DFT results

We ran r2SCAN meta-GGA on PdAs2O6 (P-31m, no. 162) (ε_biax = +1% in the (10-10) plane) and found that its DOS near EF (about ±0.2 eV) is 0.446 states/eV per atom, its E_strained − E_unstrained is 1.372 meV per atom and its average of the two in-plane principal stresses (tension taken as positive) is 2.408 GPa.
When 1T-PtSe2 (P-3m1) (+2.25% shear strain between [1-100] and [11-20]) is calculated with r²SCAN-L, the DOS near EF (about ±0.2 eV) is 0.166 states/eV per atom and the mean carrier speed at the Fermi energy is 3.287 10⁵ m/s.